r2SCAN+rVV10 predicts that C16H24O6 in P-1 has an average C Bader charge of 0.33 e, an average H Bader charge of 0.08 e and an average O Bader charge of -1.20 e.